When CH3C(O)CHCHCHCH adsorbed on Rh(211) is calculated with rev-vdW-DF2 (remark: this method missed its lab check), the formation energy (against CH4(g), H2O(g) and H2(g)) is 4.53 eV.

When the reaction cyclo[CH(SiCl2)CHCHCHCH]* → (Cp)* + SiCl2* on Si-terminated MnP-type RhSi(011) (axes b < a < c) is calculated with harmonic transition-state theory on r2SCAN+rVV10//rev-vdW-DF2 (remark: the same calculation in rev-vdW-DF2 missed its lab check on barriers), the log10 of the forward rate constant in s⁻¹ (200 °C) is 2.2, the log10 of the forward rate constant in s⁻¹ (300 °C) is 4.3, the log10 of the forward rate constant in s⁻¹ (400 °C) is 5.7 and the log10 of the backward rate constant in s⁻¹ (300 °C, per site at unit coverages) is 8.9.

We ran LAK on r2SCAN geometries on an H atom (neighbours Zn at 1.79 Å (which has 4 O), In at 1.86 Å (5 O); nearest O at 2.46 and 2.53 Å) at interstitial H (charge -1; as H on metal; nearest metals Zn at 1.8 Å, In at 1.9 Å, Zn at 2.5 Å, In at 3.4 Å and Zn at 3.5 Å) in amorphous InGaZnO4 (cooled at 3 K/ps) (remark: such values missed their lab check, which had only other elements; a learned potential made the glass; usually not the lowest form at this charge; includes a lasting rearrangement of the glass; the sign means little, as η is near 1) and found that its quadrupole coupling C_Q of ²H is 0.038 MHz and its field-gradient asymmetry η is 0.94.

When the H₃PO₄-facilitated splitting of the Si–N linkage of Si(NH₂)₃-NHSi(OH)₃ (a molecular model of silicon nitride) by water in aqueous media (3 further explicit waters, etchant at 1 mol/L, associative path) is calculated with LC-ωPBE-D3(BJ)/SMD//B3LYP-D4 (remark: this method missed its lab check; in ωB97M-V/SMD it lies below a neighboring minimum, so is no barrier from that side), the Gibbs energy of the second transition state relative to the separated reactants (2 H transfers, 25 °C) is -40.4 kJ/mol and the Gibbs energy of the seventh transition state relative to the separated reactants (H transfer, 25 °C) is -82.7 kJ/mol.

We ran ωB97M-V/SMD//B3LYP-D4 on HBr attack on an Al(OH)₂(H₂O)-OAl(OH)₂(H₂O) cluster representing Al₂O₃ with Al–O bond rupture in aqueous medium (3 further explicit waters, etchant at 1 mol/L, its parts already together, direct path with no adduct) (remark: this method missed its lab check; includes the metal's uptake of water; the metal may hold too few waters; forms with a further bridge, which can be much lower, were left out) and found that its electronic energy of the reactant complex relative to the separated reactants is -116.7 kJ/mol, its electronic energy of the transition state relative to the separated reactants (Al-Br forms and Al-O breaks) is -66.0 kJ/mol and its electronic energy of the product complex relative to the separated reactants is -69.0 kJ/mol.

We ran rev-vdW-DF2//r2SCAN+rVV10 on the reaction O-H* + SnCl4 → O-SnCl3* + HCl on amorphous HfO2 with 6.7 OH per nm² (1.19 nm² cell) (remark: r2SCAN+rVV10 missed its lab check on barriers; a lower path may exist; one patch of a glass that a learned potential made; the saddle may be that of another motion) and found that its activation barrier (from the adsorbed state) is 1.35 eV and its transition-state energy (relative to the separated reactants) is -0.40 eV.

When an O atom (neighbours Ga at 1.76 Å (which has 3 O), In at 2.08 Å (5 O), Zn at 2.11 Å (4 O); 3.23 Å from the defect) at an O vacancy (charge +2; the missing O was bonded to 2 Ga and 2 Zn; nearest metals Zn at 2.4 Å, Ga at 2.4 Å, Zn at 2.5 Å, Ga at 3.0 Å and Zn at 3.1 Å) in amorphous InGaZnO_x (In/Ga/Zn molar ratio 1/3/6) (1 eV broadening, energy scale calibrated to ZnO's measured peak) is calculated with r2SCAN with a full core hole (remark: such values missed their lab check; a learned potential made the glass), the onset of the O K-edge absorption (where the cross-section reaches 0.25 Mb) is 530.95 eV, the centroid of the O K-edge absorption (over 528 to 548 eV) is 538.41 eV, the peak energy of the O K-edge absorption (1st of 4 peaks) is 532.6 eV, the peak energy of the O K-edge absorption (2nd of 4 peaks) is 535.0 eV, the peak energy of the O K-edge absorption (3rd of 4 peaks) is 540.9 eV and the peak energy of the O K-edge absorption (4th of 4 peaks) is 545.1 eV.

We ran CCSD(T)//ωB97X-D3(BJ) on electron-impact ion-pair formation from gas-phase WHF₄ giving WF₄⁺ and H⁻ (remark: not checked against measurements) and found that its thermochemical threshold energy at 0 K is 10.64 eV.

When an O dangling bond on an O with a single Hf neighbor near the interface of amorphous HfO₂ on single-layer WSe₂ (1.3 Å into the amorphous HfO2 from interface 1) is calculated with HSE06+D3(BJ) (remark: one site in one model; this method missed its lab check), the transition level above valence band of monolayer WSe2 (+1/-1) is 0.15 eV.

When the uncharged aqueous species [Cu(C₃H₅NO₂S)(H₂O)₃] (square pyramidal, doublet, ligand bound by 1 amine N and 1 thiol S; ligand, in any protonation state: L-cysteinate) is calculated with B3LYP-D4/C-PCM with no outer waters, the highest harmonic wavenumber is 3824 cm-1.

We ran ωB97X-D3(BJ) on gaseous CF2I2 (name: difluorodiiodomethane) and found that its Hirshfeld charge on the C atom is 0.08 e, its Hirshfeld charge on each F atom is -0.07 e and its Hirshfeld charge on each I atom is 0.03 e.

We ran r²SCAN on interstitial O in W (space group Im-3m) (most stable site, O next to 4 W) and found that its Bader charge of O is -1.27 e and its Bader volume of O is 7.5 Å³.

We ran r2SCAN+rVV10 on the reaction butanal → butanal* (bound by its C and its O) on Cu₂O(100) with 5.6 bridging OH/nm² (model of native copper oxide) (1.43 nm² cell) (remark: not checked against measurements) and found that its reaction energy (from the separated reactants to the adsorbed products) is -0.97 eV.

We ran a mean-field microkinetic model on optB88-vdW//rev-vdW-DF2 (worse than guessing on published processes) on thermal ALD of Ru on the Ru(0001) surface from bis(ethylcyclopentadienyl)ruthenium(II) and N₂H₄ (doses: 10 Pa for 2 s then 100 Pa for 10 s, with 5 s purges) (remark: this model missed its lab check; the model has no sink for the precursor's carbon, so any that stays limits growth; no sign that the precursor is stable) and found that its highest temperature of the ALD window (scanned from 50 to 400 °C) is 400 °C.

We ran PBE0-D3(BJ) on the gas-phase reaction Al(CH2CHCH2)(C2H5)2 → Al(CH2CHCH2) + CH3CH2CH2CH3 (remark: not checked against measurements) and found that its reaction enthalpy at 298 K is 101.1 kJ/mol and its reaction entropy at 298 K and 1 bar is 146 J/(mol K).

When a substitutional fluorine impurity (F_O) in amorphous In-Ga-Zn-O of composition In:Ga:Zn = 3:1:1 (at an O site originally bonded to In at 2.03 Å, In at 2.06 Å, In at 2.09 Å) is calculated with HSE06 (relaxed in HSE06) (remark: a learned potential made the glass; not checked against measurements; one site in one model), the reaction energy of filling the O vacancy (negative if favourable) (from ½F2, charge 0 when empty and +1 when filled, Fermi level at the conduction band minimum) is -4.51 eV and the reaction energy of filling the O vacancy (negative if favourable) (from ½F2, charge +2 when empty and +1 when filled, Fermi level at the conduction band minimum) is -4.36 eV.